Within r²SCAN+rVV10, germanium (111), monolayer hydrogen-terminated (one H per top Ge atom), after 4.8 H per nm² are replaced by fluorine (surface unit cell of 1.25 nm²) (remark: this method missed its lab check on level shifts) is found to have a HOMO level of the slab's upper half relative to vacuum of -6.32 eV and a LUMO level of the upper half of the slab relative to vacuum of -5.59 eV. Within harmonic transition-state theory on RPBE//rev-vdW-DF2, AlI(ads) → Al(ads) + I(ads) on CoAl(110) (Al/Co termination) with 5.5 P nm⁻² preadsorbed (0.91 nm² surface supercell) is found to have a log10 of the site-normalized backward rate constant in s⁻¹ at unit coverages, 300 °C of 11.1 and a log10 of the reaction probability per gas-surface collision at 300 °C of 0.0. Within DD-PBE0 on HSE06 geometries, a defect pair of a magnesium atom occupying a gallium lattice site and a native gallium interstitial in β-Ga2O3 (charge +1, spin 1/2, on the Ga site with 6 O at a mean 2.00 Å, about C1 symmetry, nucleus: Ga with 4 O at 1.82 to 2.02 Å and 1 Ga at 2.48 Å, part of the defect, 2.48 Å from the atom with the most spin) (remark: this charge is never the stable one; the isotropic part lacks core polarization) is found to have an isotropic hf interaction constant a of ⁶⁹Ga of 753 MHz and an axial hyperfine coupling constant b of ⁶⁹Ga (with A∥ = a + 2b) of 48.2 MHz. A Si atom (bonded to 3 C at 1.85 to 1.88 Å and 1 P at 2.18 Å; bonded to the added P; 1.4 Å into the 4H-SiC from the interface at the C face (000-1) of 4H-SiC) at a C dangling bond (backed by three Si) with P in place of the C (charge 0; 0.3 Å into the 4H-SiC from the interface at the C face (000-1) of 4H-SiC) in a stack of SiO2 on the {0001} faces of 4H-SiC was studied in r²SCAN ΔSCF on HSE06 geometries (remark: atoms' shifts narrowly missed their lab check; one small model of the interface; the frozen core made Si's shifts 12% too large in test molecules), where its Si 2p core-level shift relative to the same atom in the defect-free structure equals -0.13 eV. Within rev-vdW-DF2, gaseous OsOF5 (from the crystal with space group Pna21, 4 formula units per primitive cell) is found to have a net dipole moment of 1.49 D, a lowest harmonic vibrational wavenumber of 154 cm⁻¹, a ⟨Os–O⟩ of 1.696 Å and a ⟨Os–F⟩ of 1.881 Å. A scandium atom occupying a lead lattice site in tetragonal O3PbTi (P4mm) (μ_i = μ_i(pure element) for every species) was studied in r²SCAN with HSE06 band edges (remark: not checked against measurements), where its formation energy (E_F = E_g/2) equals -5.04 eV and its favoured charge state with the Fermi energy at the middle of the band gap equals 1 e. The reaction La-O-H* + SiH(NMe2)3 → La-O-SiH(NMe2)2* + HNMe2 (next cycle's ligand exchange; following O-H* + LaCp3 → O-La(C5H5)2* + CpH and then O-La(C5H5)2* + H2O → O-La(C5H5)(OH)* + CpH and then O-La(C5H5)(OH)* + H2O → O-La(OH)2* + CpH; the grafted La is bonded to two O and two OH of the surface) on α-cristobalite SiO2(101) with 4.9 single silanols per nm² (1.63 nm² cell) was studied in r²SCAN+rVV10 (remark: this method missed its lab check on barriers; a higher saddle may lie on the way; the reference surface relaxed to a lower form; the starting fragment isn't quite the equation's), where its ΔE‡ relative to the adsorbed reactants equals 0.55 eV and its TS energy relative to isolated reactants equals -0.90 eV. Within r²SCAN, Ru at a Si site of the [001] Σ5 (310) symmetric tilt grain boundary in C1 (CaF2-type) NiSi2 (solute at its minimum-energy site, area per solute 0.92 nm²) is found to have a minimum Ru-Si distance from the solute of 2.32 Å, a minimum Ru-Ni distance from the solute of 2.41 Å, a net atomic charge of the Ru solute (Bader) of -1.19 e and a Voronoi volume of the Ru solute of 15.5 Å^3. A Zn atom (bonded to 4 O at 1.88 to 2.07 Å) in non-crystalline Ga-Zn oxide of metal composition Ga:Zn = 1:1 (melt-quench model no. 8, without defects) was studied in r²SCAN with semicore states (remark: such values missed their lab check; a learned potential made the glass), where its ⁶⁷Zn quadrupole coupling C_Q (eQV_zz/h) equals 25.9 MHz. Within RPBE on rescaled r²SCAN geometries, B trapped at a vacancy of W in WN (Pm-3m) (B next to 3 N) (remark: not checked against measurements) is found to have a binding energy of interstitial boron to the vacancy excluding ZPE (positive for attraction) of 0.78 eV and a zero-point-corrected vacancy binding energy E_bind of interstitial B (ZPE from r2SCAN, positive when binding is favorable) of 0.78 eV. Within PBEsol on HSE06 geometries, a defect pair of a lanthanum atom occupying a hafnium lattice site and an yttrium atom occupying a hafnium lattice site in monoclinic HfO2 (charge -1, spin 1/2, about C1 symmetry, nucleus: La with 7 O at 2.24 to 2.44 Å, part of the defect, 2.3 Å from the atom with the most spin) (remark: this charge is never the stable one; the isotropic part lacks core polarization) is found to have an A_iso(¹³⁹La) of 126 MHz and a b(¹³⁹La) (A∥ = a_iso + 2b) of 59.9 MHz. An O atom (neighbours Zn at 1.92 Å (which has 4 O), Zn at 1.93 Å (4 O), Zn at 1.95 Å (5 O), Zn at 2.07 Å (5 O)) in non-crystalline Ga-Zn oxide of metal composition Ga:Zn = 1:2 (quenched structure 6, no defects, broadening of 1 eV, energy axis shifted so the ZnO peak matches experiment) was studied in LAK with a full core hole on r²SCAN geometries (remark: not checked against measurements; a learned potential made the glass), where its O K-edge σ_abs at peak 1 of 3 equals 0.81 Mb, its cross section at the 2nd of 3 maxima in the O K-edge NEXAFS equals 0.98 Mb and its O K-edge XAS peak height (absolute cross section, 3rd of 3 peaks) equals 0.51 Mb. a manganese adatom on rhenium (0001) was studied in PBEsol (remark: the same calculation in r2SCAN+rVV10 missed its lab check on barriers), where its activation energy for adatom hopping along the easiest direction equals 0.093 eV. An O atom (bonded to 3 In and 1 Ga; 2.69 Å from the defect) at an O vacancy holding two H (charge +2; as one H on metal and a hydroxyl; the missing O was bonded to 1 In and 2 Ga; nearest metals Ga at 1.8 Å, Ga at 2.0 Å, In at 2.6 Å, In at 3.3 Å and In at 3.3 Å) in amorphous In-Ga oxide (In:Ga = 2:1) was studied in HSE06 on r²SCAN geometries (remark: such values missed their lab check; a learned potential made the glass; includes a lasting rearrangement of the glass), where its ¹⁷O quadrupole coupling constant (C_Q) equals -1.73 MHz. the reaction Rh(EtCp)(cod)* → Rh(cyclo[C(CHCH3)CHCHCHCH])(cod)* + H* on Rh(111) precovered with 5.7 CO per nm² (1.57 nm² cell, cod: 1,5-cyclooctadiene) was studied in harmonic transition-state theory on r²SCAN+rVV10//rev-vdW-DF2 (remark: the same calculation in rev-vdW-DF2 missed its lab check on clean surfaces' barriers; the slab's lower magnetic state isn't used; may be too fast, as any rise to the separated fragments isn't counted), where its log10 k_f(200 °C) in s⁻¹ equals 10.7, its log10 k_f(300 °C) in s⁻¹ equals 11.1 and its log10 k_f(400 °C) in s⁻¹ equals 11.4. Vacancy-mediated chromium diffusion in Al3Ti (I4/mmm) (begun from Cr on an Al site and an Al vacancy, lowest pair configuration with Cr relocated to an Ti site) was studied in r²SCAN, where its Bader charge on Cr at the saddle point equals -0.22 e, its transition-state chromium magnetic moment equals 3.14 Bohr magnetons, its transition-state relaxation volume equals -0.9 Å^3, its d_min(Cr-Al) at the TS equals 2.66 Å and its d_min(Cr-Ti) at the TS equals 2.79 Å. The band of the C-H stretch of CH bonded to three C (16 modes per cell) on diamond(100)-(2×1), with one H on each dimer atom (1.0 nm² supercell) was studied in PBEsol (remark: not checked against measurements; rough, from few k-points), where its total in-plane IR intensity per cell (both components added) equals 380 km/mol. the reaction PtF6* + Zn* → PtF5* + ZnF* on Pt(111) was studied in r²SCAN+rVV10//rev-vdW-DF2 (remark: the same calculation in rev-vdW-DF2 missed its lab check; a lower minimum lies just before the saddle; no saddle was found on the path; the top lies below the separated reactants or products), where its barrier along the proposed path, relative to the separately adsorbed reactants equals -0.28 eV. Within TASK, the oxygen vacancy with an added hydrogen atom near the interface of SiO2 deposited on the polar faces of GaN (5.8 Å deep in a-SiO2 on Ga-face GaN (0001), interface 1) (remark: one site in one model; the passivant doesn't stay bonded at the defect; the defect moves or rebonds away from this site; the same calculation in HSE06 missed its lab check) is found to have a defect transition level (+3/+1) above E_V of GaN of 1.44 eV. Within HSE06, a defect pair of a chlorine atom occupying an oxygen lattice site and an yttrium atom occupying a zirconium lattice site in baddeleyite (O2Zr) (charge -1, spin 1/2, on the O site with 3 Zr at a mean 2.09 Å, about C1 symmetry, nucleus: Cl with 2 Zr at 2.44 to 2.46 Å, 3 O at 2.62 to 2.75 Å and 1 Y at 2.67 Å, part of the defect, 2.46 Å from the atom with the most spin) is found to have a net unpaired spin inside the atomic Voronoi polyhedron of 0.014 electrons, a PAW-sphere p spin population of the atom of -0.003 electrons and a d-orbital spin population in the atom's PAW sphere of 0.004 electrons. Within rev-vdW-DF2, cyclo[CCCHCHCH] adsorbed on Ir(100) (remark: this method missed its lab check) is found to have a formation energy ΔE_f with respect to gaseous CH4 and H2 of 4.65 eV. 3.0 nm⁻² HF adsorbed on β-Si3N4(10-10) with 4.5 nm⁻² NH2 and 4.5 nm⁻² NH (surface unit cell of 1.32 nm²) was studied in HSE06//r²SCAN+rVV10, where its HOMO level of the slab's upper half relative to vacuum equals -5.29 eV and its LUMO level of the upper half of the slab relative to vacuum equals -0.72 eV. polar orthorhombic (Pca21) ZrO2 with N on 3.12% of the anion sites and compensating vacancies on 1.56% of the O sites (Zr32O61N2 supercell of a (001) film at 0% biaxial strain, uniform switching path through Pbcm with oxygen crossing the cation planes) was studied in HSE06 on r²SCAN+rVV10 geometries (remark: not checked against measurements), where its ferroelectric switching energy barrier equals 179.5 meV per formula unit. BePd3 (Cmcm) ((001)-oriented single crystal, current in the (001) plane at 90° to [100], completely diffuse boundary scattering at the surfaces) was studied in r²SCAN + a Boltzmann size-effect model (remark: not checked against measurements; its bulk resistivity comes from a calculation that missed its lab check), where its thin-film resistivity at 295 K and 5 nm thickness equals 19.7 micro-ohm cm, its thin-film resistivity at 295 K and 10 nm thickness equals 12.8 micro-ohm cm and its thin-film resistivity at 295 K and 20 nm thickness equals 9.06 micro-ohm cm. BP (space group F-43m) doped with 6.7×10²⁰ cm⁻³ O occupying 1.56% of the P sublattice (regular array of uncharged dopant atoms, r2SCAN-optimized cell of the undoped host, site point group 3m, spin-orbit effects omitted) was studied in LAK on r²SCAN geometries (remark: not checked against measurements; other states lie between the host-like edges), where its theoretical shift in bandgap energy from the undoped to the doped crystal (host-like band edges) equals 0.025 eV. Within rev-vdW-DF2, As substituting for one Zr atom at a depth of 4.6 Å in Si-terminated ZrSi2(021) (cell axes ordered c < a < b) (remark: metastable, as a structure with a displaced host atom lies lower) is found to have a h_As above the clean-surface top atomic plane of -4.04 Å, an off-site relaxation distance of arsenic of 0.76 Å, a shortest d(As–Si) of 2.50 Å, an AIM atomic charge q_As of -0.41 e and a maximum host-atom displacement Δr_max of 0.37 Å. Within LAK on r²SCAN geometries, Ia-3 In2O3 with 9.5×10²⁰ Te atoms/cm³ occupying 3.12% of the In positions (periodic supercell, dopant charge state q = 0, site next to 6 O, undoped r2SCAN cell parameters, site point group 3, SOC not included) (remark: not checked against measurements; another form is close in energy, and other methods may prefer it) is found to have an electron Fermi energy (E_F − E_c) from the unperturbed host band structure at the same carrier concentration of 1.172 eV and a rigid-band density of states at the Fermi level of the undoped host at the same electron concentration of 1.6e+21 per eV per cm³. a single oxygen vacancy with an added SH unit near the amorphous SiO2/amorphous InGaZnO4 heterointerface (distance from interface 1 into the amorphous InGaZnO4: 0.8 Å) was studied in HISS (remark: one site in one model; shallow levels aren't counted; the passivant doesn't stay bonded at the defect; includes a wider rearrangement of the stack; a more oxidized form may be more stable), where its energetically favored charge state with the Fermi level at the top of the valence band of amorphous InGaZnO4 equals 6 e and its stable charge state at the CBM of amorphous InGaZnO4 equals 1 e. an interstitial N2 molecule in amorphous In-Ga-Zn oxide (In:Ga:Zn = 2:2:1) (averaged over sites neighbouring voids) was studied in DD-PBE0 (remark: a learned potential made the glass; not checked against measurements; a lower hop is often missed; one hop doesn't show how mobile it is; the sites that gave a value needn't be typical), where its lowest single-hop diffusion barrier for N2 (q = 0) equals 1.25 eV. A defect pair of a lanthanum atom occupying a hafnium lattice site and a silicon-on-hafnium antisite in hafnon (HfO4Si) (charge -2, spin 1/2, about C1 symmetry, nucleus: O with 1 Si at 1.63 Å and 1 Hf at 2.09 Å, 2.2 Å from the atom with the most spin) was studied in DD-PBE0 on HSE06 geometries (remark: the sign means little, as η is near 1), where its ¹⁷O quadrupolar coupling constant C_Q equals 3.19 MHz. wurtzite Al0.67Sc0.33N with Mg on 8.33% of the cation sites and Si on 8.33% of the cation sites (stress-free, one quasi-random Al24Sc16Si4Mg4N48 cell, uniform polarization reversal through the layered hexagonal structure) was studied in HSE06 on r²SCAN+rVV10 geometries (remark: not checked against measurements), where its ferroelectric switching energy barrier equals 91.7 meV per formula unit. A defect pair of a carbon atom occupying a nitrogen lattice site and an oxygen atom occupying a nitrogen lattice site in wurtzite AlN (P63mc) (charge -1, spin 1/2, about Cs symmetry, nucleus: O with 4 Al at 1.84 to 2.03 Å, part of the defect, 2.02 Å from the atom with the most spin) was studied in r²SCAN on HSE06 geometries (remark: this charge is never the stable one), where its ¹⁷O quadrupolar coupling constant C_Q equals -0.32 MHz and its net unpaired spin inside the atomic Voronoi polyhedron equals 0.102 electrons.